First-principles data

Formula & Symmetry & Functional & Volume [Å^3/atom] \\
\hline
monoclinic CuLiS$_{4}$ & P2$_{1}$/c, #14 & DFT (r2SCAN) & 16.9 \\